Calculated properties

(2×1) Ge(100) with I on every dimer atom, one each, etch step (*Ge)2(*GeI)GeI + H(g) → Ge-H-Ge, with the radical bridging the two atoms whose bond has parted (H• breaking the Ge-Ge back bond), periodic surface cell, 1.28 nm² in area by r2SCAN+rVV10 (remark: a structure isn't fully relaxed; its electronic state is in doubt) -> equilibrium length of the newly formed Ge-H bond in the optimized product structure 1.73 Å